| compound | system | method | remark | result |
|---|---|---|---|---|
| amorphous InGaZnO4 | O atom (bonded to 1 Ga and 3 Zn; to 1 Ga and 2 Zn without the defect; 3.89 Å from the defect) at interstitial H (charge +1; as a hydroxyl; nearest metals Zn at 2.3 Å, Zn at 2.3 Å, Zn at 2.5 Å, In at 2.6 Å and Ga at 2.9 Å) | HSE06 on r²SCAN geometries | such values missed their lab check; a learned potential made the glass | ¹⁷O quadrupolar coupling constant C_Q 3.60 MHz |
| amorphous In-Ga mixed oxide with a molar In-to-Ga ratio of 2:1 | O atom (bonded to 2 In and 1 Ga at 1.94 to 2.16 Å), defect-free quenched configuration #1 | r²SCAN with semicore states | such values missed their lab check; a learned potential made the glass | ¹⁷O quadrupolar coupling constant C_Q 4.51 MHz |
| a-InGaZnO (In:Ga:Zn = 3:1:2) | O atom (bonded to 2 In and 2 Zn at 1.93 to 2.29 Å), defect-free quenched configuration #3 | r2SCAN | such values missed their lab check; a learned potential made the glass | ¹⁷O quadrupolar coupling constant C_Q -1.83 MHz; η (EFG) 0.38 |
| amorphous In-Ga-Zn oxide (In:Ga:Zn = 10:1:1) | O atom (bonded to 2 In, 1 Ga and 1 Zn; 3.53 Å from the defect) at interstitial H (charge +1; as a hydroxyl; nearest metals Ga at 2.4 Å, In at 2.6 Å, In at 2.9 Å, In at 3.1 Å and In at 3.3 Å) | r2SCAN | such values missed their lab check; a learned potential made the glass; includes a lasting rearrangement of the glass | ¹⁷O quadrupolar coupling constant C_Q 2.58 MHz; η (EFG) 0.28 |
| amorphous In-Zn mixed oxide with a molar In-to-Zn ratio of 1:3 | O atom (bonded to 4 Zn; 2.57 Å from the defect) at an O vacancy (charge +2; the missing O was bonded to 4 Zn; nearest metals Zn at 2.4 Å, Zn at 2.5 Å, Zn at 2.5 Å, Zn at 2.6 Å and Zn at 2.8 Å) | LAK on r²SCAN geometries | such values missed their lab check; a learned potential made the glass; the sign means little, as η is near 1 | ¹⁷O quadrupolar coupling constant C_Q 2.30 MHz |
| amorphous In-Ga-Zn oxide (In:Ga:Zn = 3:1:1) | O atom (bonded to 1 In and 2 Zn; 2.73 Å from the defect) at interstitial H (charge -1; as H on metal; nearest metals In at 1.9 Å, In at 2.0 Å, In at 2.7 Å, Zn at 2.9 Å and In at 3.2 Å) | r2SCAN | such values missed their lab check; a learned potential made the glass; usually not the lowest form at this charge; includes a lasting rearrangement of the glass | ¹⁷O quadrupolar coupling constant C_Q 5.66 MHz; η (EFG) 0.72 |
| a-InGaZnO (In:Ga:Zn = 2:3:1) | O atom (of a hydroxyl; neighbours Zn at 2.02 Å (which has 5 O), In at 2.29 Å (5 O), In at 2.34 Å (4 O); H at 0.985 Å; 0.99 Å from the defect) at interstitial H (charge -1; as a hydroxyl; nearest metals Zn at 2.4 Å, In at 2.5 Å, In at 2.5 Å, In at 2.6 Å and In at 2.9 Å) | HSE06 on r²SCAN geometries | such values missed their lab check; a learned potential made the glass; metals trap two of the electrons, and in HSE06 such forms are almost never as stable as charge +1; includes a lasting rearrangement of the glass | ¹⁷O quadrupolar coupling constant C_Q -4.90 MHz; η (EFG) 0.54 |
| a-InGaZnO (In:Ga:Zn = 1:3:2) | O atom (bonded to 1 In and 2 Ga at 1.82 to 2.16 Å), defect-free quenched configuration #1 | r2SCAN | such values missed their lab check; a learned potential made the glass | ¹⁷O quadrupolar coupling constant C_Q 3.96 MHz; η (EFG) 0.28 |
| a-InGaZnO (In:Ga:Zn = 1:3:6) | O atom (bonded to 1 Ga and 3 Zn; 2.58 Å from the defect) at an O vacancy holding two H (charge +2; as one H on metal and a hydroxyl; the missing O was bonded to 1 Ga and 3 Zn; nearest metals Ga at 1.8 Å, Zn at 2.1 Å, Zn at 2.3 Å, Zn at 2.8 Å and Zn at 3.3 Å) | r2SCAN | such values missed their lab check; a learned potential made the glass; the structure isn't a minimum in HSE06 | ¹⁷O quadrupolar coupling constant C_Q 3.85 MHz; η (EFG) 0.42 |
| a-InGaZnO (In:Ga:Zn = 2:1:2) | O atom (bonded to 1 Ga and 3 Zn; 3.11 Å from the defect) at interstitial H (charge +1; as a hydroxyl; nearest metals Ga at 2.4 Å, In at 2.4 Å, In at 2.7 Å, Zn at 2.8 Å and Zn at 3.0 Å) | HSE06 on r²SCAN geometries | such values missed their lab check; a learned potential made the glass | ¹⁷O quadrupolar coupling constant C_Q 1.72 MHz |
| a-InGaZnO (In:Ga:Zn = 2:2:1) | O atom (bonded to 1 In and 2 Ga; 3.62 Å from the defect) at interstitial H (charge +1; as a hydroxyl; nearest metals Ga at 2.3 Å, Zn at 2.5 Å, Zn at 2.9 Å, In at 3.0 Å and In at 3.1 Å) | r2SCAN | such values missed their lab check; a learned potential made the glass; the sign means little, as η is near 1 | ¹⁷O quadrupolar coupling constant C_Q -4.01 MHz; η (EFG) 0.99 |
| a-InGaZnO (In:Ga:Zn = 5:1:6) | O atom (bonded to 2 In, 1 Ga and 1 Zn at 1.95 to 2.33 Å), defect-free quenched configuration #2 | r²SCAN with semicore states | such values missed their lab check; a learned potential made the glass | ¹⁷O quadrupolar coupling constant C_Q -1.04 MHz |
| amorphous Ga-Zn mixed oxide with a molar Ga-to-Zn ratio of 1:5 | O atom (bonded to 4 Zn; 3.38 Å from the defect) at interstitial H (charge -1; as a hydroxyl; nearest metals Zn at 2.4 Å, Zn at 2.4 Å, Zn at 2.6 Å, Zn at 2.6 Å and Zn at 2.7 Å) | HSE06 on r²SCAN geometries | such values missed their lab check; a learned potential made the glass; metals trap two of the electrons, and in HSE06 such forms are almost never as stable as charge +1; includes a lasting rearrangement of the glass | ¹⁷O quadrupolar coupling constant C_Q -0.89 MHz |
| amorphous In-Zn mixed oxide with a molar In-to-Zn ratio of 1:2 | O atom (bonded to 1 In and 3 Zn; 2.64 Å from the defect) at interstitial H (charge +1; as a hydroxyl; nearest metals Zn at 2.5 Å, In at 2.5 Å, In at 2.7 Å, In at 2.7 Å and In at 2.8 Å) | HSE06 on r²SCAN geometries | such values missed their lab check; a learned potential made the glass | ¹⁷O quadrupolar coupling constant C_Q -2.96 MHz |
| amorphous Ga-Zn oxide (Ga:Zn = 2:1) | O atom (bonded to 2 Ga and 1 Zn; 3.92 Å from the defect) at interstitial H (charge +1; as a hydroxyl; nearest metals Ga at 2.4 Å, Zn at 2.5 Å, Ga at 2.7 Å, Ga at 2.8 Å and Zn at 2.8 Å) | r2SCAN | such values missed their lab check; a learned potential made the glass | ¹⁷O quadrupolar coupling constant C_Q 3.74 MHz; η (EFG) 0.49 |
| a-InGaZnO (In:Ga:Zn = 1:1:4) | O atom (bonded to 1 In and 3 Zn; 3.70 Å from the defect) at interstitial H (charge +1; as a hydroxyl; nearest metals Zn at 2.4 Å, Zn at 2.4 Å, Zn at 2.5 Å, Zn at 2.7 Å and Zn at 2.8 Å) | LAK on r²SCAN geometries | such values missed their lab check; a learned potential made the glass | ¹⁷O quadrupolar coupling constant C_Q 1.64 MHz |
| In₂O₃ with an amorphous structure | O atom (bonded to 3 In; 3.28 Å from the defect) at interstitial H (charge -1; as a hydroxyl; nearest metals In at 2.5 Å, In at 2.5 Å, In at 2.6 Å, In at 2.8 Å and In at 2.8 Å) | HSE06 on r²SCAN geometries | such values missed their lab check; a learned potential made the glass; it may ionize in a larger cell; metals trap two of the electrons, and in HSE06 such forms are almost never as stable as charge +1; includes a lasting rearrangement of the glass | ¹⁷O quadrupolar coupling constant C_Q 4.08 MHz |
| amorphous In-Zn mixed oxide with a molar In-to-Zn ratio of 1:5 | O atom (bonded to 2 In and 2 Zn; 3.62 Å from the defect) at an O vacancy (charge +2; the missing O was bonded to 3 In and 2 Zn; nearest metals In at 2.5 Å, In at 2.5 Å, Zn at 2.5 Å, In at 2.6 Å and Zn at 2.7 Å) | LAK on r²SCAN geometries | such values missed their lab check; a learned potential made the glass; the sign means little, as η is near 1 | ¹⁷O quadrupolar coupling constant C_Q 2.71 MHz |
| a-InGaZnO (In:Ga:Zn = 1:2:1) | O atom (bonded to 1 In, 1 Ga and 2 Zn at 1.90 to 2.19 Å), defect-free quenched configuration #3 | HSE06 on r²SCAN geometries | such values missed their lab check; a learned potential made the glass | ¹⁷O quadrupolar coupling constant C_Q -2.25 MHz |
| a-InGaZnO (In:Ga:Zn = 2:1:1) | O atom (bonded to 3 In and 1 Zn at 1.97 to 2.48 Å), defect-free quenched configuration #4 | LAK on r²SCAN geometries | such values missed their lab check; a learned potential made the glass | ¹⁷O quadrupolar coupling constant C_Q -2.42 MHz |
| a-InGaZnO (In:Ga:Zn = 4:2:3) | O atom (bonded to 2 In, 1 Ga and 1 Zn at 1.85 to 2.25 Å), defect-free quenched configuration #5 | r²SCAN with semicore states | such values missed their lab check; a learned potential made the glass | ¹⁷O quadrupolar coupling constant C_Q -2.02 MHz |